r2SCAN+rVV10 predicts that the band of the rock of CH3 bonded to Si (mixed with the symmetric Si-C stretch of CH3 bonded to Si; Si-O stretch of O bonded to C and Si; the 2nd highest in wavenumber of 3 such; 2 modes per cell) at the reacting site after the step O-H* + SiMe3(OMe) → O-SiMe2(OMe)* + CH4 on α-cristobalite SiO2(101) with 4.9 single silanols per nm² (1.6 nm² cell) (remark: not checked against measurements; the product may have lower forms) has an infrared intensity per cell for polarization perpendicular to the surface of 9.2 km/mol.